Simulation summary

Task: estimate the harmonic transition-state theory on optB88-vdW//rev-vdW-DF2 result for CH3CNHCH2* → CH3CNHCH* + H* on Rh(111) (remark: the same calculation in rev-vdW-DF2 missed its lab check on barriers).
Answer: log10(kf/s⁻¹) at 200 °C 9.6, log10(kf/s⁻¹) at 300 °C 10.3, log10(kf/s⁻¹) at 400 °C 10.9 and log₁₀(k_−1/s⁻¹), reverse step, per site with θ = 1 for each reacting adsorbate, T = 300 °C 7.0

Task: estimate the transition-state theory on r2SCAN+rVV10 (no better than guessing on published processes) result for the initial uptake of tetrakis(dimethylamido)hafnium after the inhibitor 3-hexyne (100 Pa; a full layer wherever it stays) on clean ruthenium (0001) versus OH-terminated amorphous HfO2 (6.7 OH/nm²) (10 Pa precursor partial pressure) (remark: this method missed its lab check on sticking probabilities; first steps on ideal surfaces, not a film's selectivity; one patch of a glass that a learned potential made; this approach missed its lab check on selectivity; uptake on Ru(0001) is rough).
Answer: orders of magnitude by which uptake on Ru(0001) is faster than on HfO2 at 150 °C -21.5, orders of magnitude by which uptake on Ru(0001) is faster than on HfO2 at 250 °C -19.5 and orders of magnitude by which uptake on Ru(0001) is faster than on HfO2 at 350 °C -18.0

Task: estimate the scalar-relativistic ωB97M-V result for an isolated neutral Al–Au atom pair (lowest-lying state found, measured from the free-atom dissociation limit) (remark: not checked against measurements).
Answer: interaction potential at an internuclear distance of 0.25 Å 9633.5 eV, interaction potential at an internuclear distance of 0.3 Å 6172.3 eV, interaction potential at an internuclear distance of 0.35 Å 4157.0 eV, interaction potential at an internuclear distance of 0.4 Å 2902.0 eV, interaction potential at an internuclear distance of 0.45 Å 2070.2 eV and interaction potential at an internuclear distance of 0.5 Å 1501.7 eV

Task: estimate the r2SCAN+rVV10 result for the 12-formula-unit anatase TiO2 cell containing 2 Ga_Ti and 1 oxygen vacancy (V_O) (stress-free C2/m cell, most stable atomic arrangement found) (remark: not checked against measurements).
Answer: fractional contribution of oxygen to the valence band edge 0.96, Ti character of the CBM 0.94 and O character of the CBM 0.05

Q: What does PBE0-D3(BJ)//ωB97X-D3(BJ) give for the gas-phase dissociative electron attachment e⁻ + Si(OMe)3(O2CH) → Si(OMe)2(O2CH) + OCH3⁻ (remark: not checked against measurements)?
A: The thermodynamic threshold energy at 0 K is 3.36 eV.

Task: estimate the scalar-relativistic Hartree-Fock result for an isolated neutral F–Hf atom pair (lowest-lying state found, central collision (b = 0), energy in the centre-of-mass frame) (remark: not checked against measurements; lacks spin-orbit coupling, which matters here).
Answer: r_min(E = 1 eV) 1.440 Å, r_min(E = 3 eV) 1.395 Å, r_min(E = 10 eV) 1.286 Å, r_min(E = 30 eV) 1.119 Å and r_min(E = 100 eV) 0.891 Å

Q: What does transition-state theory on rev-vdW-DF2//r2SCAN+rVV10 give for MoO2Cl2 adsorbed on a full inhibitor layer of butylphosphonic acid (bound by BuPO3H2 + OH* → PC4H10O3* + H2O; 3.4 per nm²) on a-TiO2 slab with 4.1 surface OH per nm² (1.46 nm² surface unit cell, gas-phase pressure of 10 Pa) (remark: not checked against measurements; one patch of a glass that a learned potential made; with estimated vibrations)?
A: The common logarithm of the fraction of sites occupied by the intact molecule at equilibrium at 400 °C, disregarding reactions is -10.3.

Task: estimate the r2SCAN ΔSCF result for an O atom (neighbours Zn at 1.94 Å (which has 4 O), Zn at 2.10 Å (5 O), In at 2.13 Å (4 O), In at 2.18 Å (5 O); 2.85 Å from the defect) at interstitial H (charge -1; as H on metal; nearest metals In at 1.9 Å, Zn at 1.9 Å, Zn at 3.0 Å, In at 3.1 Å and In at 3.3 Å) in amorphous indium gallium zinc oxide with an atomic ratio of In:Ga:Zn = 5:1:6 (remark: not checked against measurements; a learned potential made the glass; usually not the lowest form at this charge; without the cell's charged background, about 0.2 eV higher per unit of positive charge).
Answer: O 1s core-level binding energy shift relative to the O average in the defect-free film -0.36 eV

Task: estimate the r2SCAN-D4//ωB97X-D3(BJ) result for F⁻ production by DEA to gas-phase MoF4Cl with MoF3Cl as the neutral fragment (remark: not checked against measurements).
Answer: thermodynamic threshold energy at 0 K 0.90 eV

Task: estimate the harmonic transition-state theory on rev-vdW-DF2 result for Al(C2H5)I2(a) → AlI2(a) + C2H5(a), θ-CuAl2(001), Al termination (remark: this method missed its lab check on barriers).
Answer: log10(kf/s⁻¹) at 200 °C 5.0, log10(kf/s⁻¹) at 300 °C 6.2, log10(kf/s⁻¹) at 400 °C 7.1, log₁₀(k_−1/s⁻¹), reverse step, per site with θ = 1 for each reacting adsorbate, T = 300 °C 6.9 and log10 γ at 300 °C, γ = reaction probability per gas-surface collision 0.0

Task: estimate the PBE0-D3(BJ) result for the gas-phase reaction Sn(iPr-fmd)2 → Sn(iPr-fmd) + iPr-fmd (iPr-fmd: N,N'-diisopropylformamidinato) (remark: not checked against measurements).
Answer: bond dissociation enthalpy at 298 K 293.8 kJ/mol and reaction entropy at 298 K and 1 bar 222 J/(mol K)

Task: estimate the LDA result for a (001) superlattice composed of the perovskites SrTiO3 and BaZrO3 (1 and 1 cation planes in turn, stress-free, space group Pc, pseudocubic axes a ≤ b, single domain at 0 K and fixed strain) (remark: the same calculation in r2SCAN+rVV10 missed its lab check; the cell is polar, so this may be a frozen ferroelectric's response; omits the quantum motion that keeps real SrTiO3 non-polar).
Answer: dielectric constant perpendicular to the layers from a finite difference between ±1 MV/cm 48.7, polarization induced by 1 MV/cm (normal to the layers, in the stiffer sense) 4.14 μC/cm², energy density stored at 1 MV/cm (normal to the layers, in the stiffer sense) 2.05 J/cm³, polarization induced by 1 MV/cm (normal to the layers, in the softer sense) 4.31 μC/cm² and energy density stored at 1 MV/cm (normal to the layers, in the softer sense) 2.19 J/cm³

Q: What does ωB97M(2)//PBE0-D3(BJ) give for the gas-phase reaction Sn(OEt)2 → Sn(OH)(OEt) + C2H4 (remark: not checked against measurements)?
A: The reaction enthalpy at 298 K is 55.5 kJ/mol.

Q: What does PBEsol give for wurtzite Al0.83Sc0.17N doped with 33.3% Ga on the cation sites (zero stress, one Al24Ga16Sc8N48 SQS supercell, coherent switching path through the planar layered-hexagonal structure) (remark: not checked against measurements)?
A: The polarization reversal barrier is 216.1 meV per formula unit and the E_reversed − E_initial (dopants fixed in place) is 1.6 meV per formula unit.

Task: estimate the r2SCAN+rVV10 result for the reaction H* + H* → H2(g) (recombinative desorption) at neighbouring atoms of two dimers in one row (Ge-H and Ge-H) on otherwise clean pseudomorphic Si0.5Ge0.5(001)-2×1 on Si (−2.0% in-plane strain) (surface supercell of 2.36 nm²) (remark: this method missed its lab check on barriers; a state with two lone dangling bonds may have a lower, spin-polarized form; one random arrangement of the alloy).
Answer: activation energy 1.42 eV and reverse reaction barrier relative to the adsorbed product state 0.49 eV

Task: estimate the RPBE//r2SCAN+rVV10 result for the reaction O(g) → O(surface) on clean Ru(10-10) surface after uptake of 6.5 O atoms/nm² (cell area 0.92 nm²) (remark: r2SCAN+rVV10 missed its lab check; r2SCAN+rVV10's magnetism here may be an artefact).
Answer: coverage-averaged reaction energy, 0 → this coverage -5.20 eV

Task: estimate the r2SCAN + Boltzmann transport with a constant mean free path result for monoclinic La5B2N6 (C2/m) (crystal structure from r²SCAN, cell edges b, c, a in order of increasing length) (remark: not checked against measurements).
Answer: transverse Lorentz-force magnetoresistance Δρ/ρ (mean over three axes, B × MFP = 100 T nm) 0.39 %, transverse Lorentz-force magnetoresistance Δρ/ρ (mean over three axes, B × MFP = 1000 T nm) 29 %, longitudinal orbital MR ratio [ρ(B) − ρ(0)]/ρ(0) at Bℓ = 100 T nm, three-axis mean 0.053 % and longitudinal orbital MR ratio [ρ(B) − ρ(0)]/ρ(0) at Bℓ = 1000 T nm, three-axis mean 3.3 %

Task: estimate the HSE06 on r2SCAN+rVV10 geometries result for wz-Ga0.75Sc0.25N containing compensating V_cation (2.08% of cation sites) and V_N (2.08% of N sites) (cell relaxed to zero stress, single Ga35Sc12N47 SQS, lowest-energy polarization inversion path found with no imposed uniformity, 48 f.u.) (remark: not checked against measurements).
Answer: polarization reversal barrier 81.2 meV per formula unit

Q: What does rev-vdW-DF2 give for CHCHCHCHCHCHCCH adsorbed on Cu(111)?
A: The net QTAIM charge on the adsorbate is -1.15 e, the adsorption-induced work function change at a coverage of one adsorbate per 0.9 nm² is -1.03 eV and the maximum harmonic vibrational wavenumber of the adsorbate is 3063 cm^-1.

Q: What does dielectric-dependent range-separated hybrid r2SCAN give for C on S's site in free-standing monolayer 1T-HfS2 (remark: one charge is never the lowest in HSE06 (negative U); such values missed their lab check)?
A: The ε(-/2-) − Ev is 1.73 eV, the Ec − ε(-/2-) is 1.32 eV and the vacuum-aligned ε(-1/-2) is -5.76 eV.

Task: estimate the r²SCAN result for wurtzite GaN doped with Ca on 12.5% of cation sites and charge-compensated by vacancies on 4.17% of the N sites (cell relaxed to zero stress, single Ga42Ca6N46 SQS, lowest-energy polarization inversion path found with no imposed uniformity, 48 f.u.) (remark: not checked against measurements).
Answer: polarization reversal barrier 69.4 meV per formula unit

Q: What does rev-vdW-DF2//r2SCAN+rVV10 give for a full inhibitor layer of (3-aminopropyl)triethoxysilane (bound by APTES + OH* → SiC9H22NO3* + H2O) on a-Al2O3 slab with 7.2 surface OH per nm² (in-plane cell area 1.11 nm², areal density of 2.7 molecules/nm²) (remark: r2SCAN+rVV10 missed its lab check on layers' densities and losses; another form of the layer is likelier; one patch of a glass that a learned potential made; some protons have moved; the full layer is unfavourable at 200 °C and 100 Pa; the slab has a lower form)?
A: The reaction energy per molecule, averaged over the layer is -0.42 eV and the ΔEr of re-attaching the weakest-held molecule is -0.15 eV.

Task: estimate the r²SCAN result for potassium replacing gallium (K(Ga)) in gallium(III) nitride (global-minimum configuration found for each charge state) (remark: not checked against measurements).
Answer: algebraically smallest eigenvalue of Pij, the elastic dipole tensor, in the -1 charge state with EF at the valence-band edge (positive if the crystal expands) 17.2 eV, median eigenvalue of Pij for q = -1 and EF = Ev (positive = lattice expansion) 17.4 eV and largest principal value of the elastic dipole tensor in charge state -1 with the Fermi level at the VBM (positive for lattice expansion) 19.9 eV

Q: What does ωB97X-D3(BJ) give for gaseous Si(SH)4 (name: tetrakis(sulfanyl)silane)?
A: The stockholder (Hirshfeld) charge on Si is 0.23 e and the net charge on each mercapto group from Hirshfeld population analysis is -0.06 e.